* Hf3Ni4Si2 (No. 189): r2SCAN spectral position of the reflectivity minimum 420 nm, R_min at the reflectivity dip 43 %
* Ca2Pd2Ag (No. 71): r2SCAN spectral position of the reflectivity minimum 620 nm, R_min at the reflectivity dip 47 %
* ScS (No. 194): r2SCAN spectral position of the reflectivity minimum 400 nm, R_min at the reflectivity dip 8 %
* TaV2Al (No. 123): r2SCAN spectral position of the reflectivity minimum 450 nm, R_min at the reflectivity dip 48 %